We ran r2SCAN meta-GGA on Zr2NbRu3 in #65 and found that its bulk modulus is 209 GPa.
When Pr2ZnPdO6 in #14 is calculated with r2SCAN meta-GGA, the electrons per atom (filled shells, Pr 5d) is 1.2, the band centre from the valence band top (filled shells, Pr 5d) is -2.90 eV, the electrons per atom (filled shells, Zn 3d) is 9.9, the band centre from the valence band top (filled shells, Zn 3d) is -4.86 eV, the electrons per atom (filled shells, Pd 4d) is 7.9 and the band centre from the valence band top (filled shells, Pd 4d) is -3.53 eV.
When SrMgZnAl2 in Imm2 is calculated with r2SCAN meta-GGA, the interband ε2 (0.5 eV) is 33, the interband ε2 (0.75 eV) is 17, the interband ε2 (1 eV) is 14, the interband ε2 (1.25 eV) is 18, the interband ε2 (1.5 eV) is 19 and the interband ε2 (2 eV) is 28.
We ran r2SCAN+rVV10 shifted to the HSE06 gap on HgC4N2H4Cl2 in #74 and found that its onset of direct absorption at 1 per μm is 3.60 eV, its theoretical onset above band gap is 0.18 eV, its onset of direct absorption at 10 per μm is 4.91 eV, its direct absorption at 589 nm is 0.00 per μm and its efficiency of an ideal solar cell 0.5 μm thick by direct absorption is 0.8 %.
When CuSb3(PO4)6 in #146 is calculated with r2SCAN meta-GGA, the mean Bader basin volume (Cu) is 7.3 Å³, the mean Bader basin volume (Sb) is 8.4 Å³, the mean Bader basin volume (P) is 2.8 Å³ and the mean Bader basin volume (O) is 15.5 Å³.
We ran r2SCAN+rVV10 on C18H32CuN2O16 in P-1 and found that its nearest neighbours (Cu–O) is 1.95 Å.
When elpasolite Cs2NaLuF6 is calculated with r2SCAN meta-GGA, the volume is 18 Å³ per atom.
When Y4CoRh in C2/c is calculated with r2SCAN meta-GGA, the mean Bader charge (Y) is 1.26 e, the mean Bader charge (Co) is -2.23 e and the mean Bader charge (Rh) is -2.79 e.
We ran r2SCAN meta-GGA on Sc4Rh2CuGa in #166 and found that its unscreened plasma energy of free electrons is 4.41 eV, its lowest plasmon is 13.32 eV, its plasmonic quality −ε1/ε2 at 633 nm is 0.18, its sunlight absorbed by an opaque piece is 42 %, its daylight through a 10 nm film is 51 % and its width of hyperbolic range is 0.00 eV.
When MgZn2Rh3O8 in #166 is calculated with r2SCAN meta-GGA, the quadrupole coupling size (Zn) is 5.95 MHz, the highest NQR line (Zn) is 1.78 MHz, the field gradient Vzz (Rh) is -3.77 ×10²¹ V/m² and the field gradient's asymmetry (Rh) is 1.
When CoNiPt6 in #123 is calculated with r2SCAN meta-GGA, the permittivity at 633 nm (ε1) is -16 and the permittivity at 633 nm (ε2) is 27.
When Ni4PtCu in Cmmm is calculated with r2SCAN + spin-orbit coupling, the magnetic anisotropy constant is 0.52 MJ/m³, the magnetic anisotropy energy is 0.056 meV per magnetic atom, the magnetic anisotropy field is 2.5 T, the magnetic hardness parameter is 1.54, the bound on the energy product is 55 kJ/m³ and the spin magnetisation is 0.52 T.
We ran r2SCAN+U on Cs2V2O5 in C2/m and found that its quadrupole coupling size (V) is 10.9 MHz and its highest NQR line (V) is 2.24 MHz.
When NaAlCrF6 in #74 is calculated with r2SCAN+U, the theoretical band gap is 2.1 eV.
When Cs2Fe2O(PO4)2 in #2 is calculated with r2SCAN+U, the volume is 17 Å³ per atom.
When NaNpBr5 in #15 is calculated with r2SCAN+rVV10, the volume is 34 Å³ per atom.
We ran r2SCAN meta-GGA on NiAs-type AlP in P63/mmc and found that its elastic constant (C11) is 203 GPa, its elastic constant (C12) is 77.9 GPa, its elastic constant (C13) is 54.4 GPa, its elastic constant (C33) is 245 GPa and its elastic constant (C44) is 40.2 GPa.
We ran r2SCAN meta-GGA on Ti4NbMn5 in #123 and found that its log moment slope with log volume is 3.05 and its hydrostatic bulk modulus is 110 GPa.
When Mn2PdO6 in P-31m is calculated with r2SCAN+U+rVV10, the gap slope with pressure is -25.1 meV/GPa, the theoretical gap slope with log volume is 1.07 eV, the theoretical least direct gap slope with log volume is 1.31 eV, the log moment slope with log volume is 0.10 and the hydrostatic bulk modulus is 42.9 GPa.
We ran r2SCAN+U on tetragonal SrCrO3 in P4/mmm and found that its quadrupole coupling size (Cr) is 11.8 MHz and its highest NQR line (Cr) is 5.88 MHz.
When Mn3Sn2Ge in P6/mmm is calculated with r2SCAN meta-GGA, the resistivity times mean free path along worst axis is 21.6 ×10⁻¹⁶ Ω m² and the spin polarisation of current is 24 %.
We ran r2SCAN + spin-orbit coupling on RbKZrF6 in #163 and found that its valence spin splitting is 0.00 meV, its valence spin splitting coefficient α is 0.00 eV Å, its conduction spin splitting is 0.00 meV and its conduction spin splitting coefficient α is 0.00 eV Å.
We ran r2SCAN meta-GGA on Ca2AlGe3 in #62 and found that its volume is 23 Å³ per atom.
We ran r2SCAN+rVV10 on SrIn2USe4 in #10 and found that its nearest neighbours (U–Se) is 2.80 Å, its nearest neighbours (Sr–Se) is 3.07 Å and its nearest neighbours (In–Se) is 3.16 Å.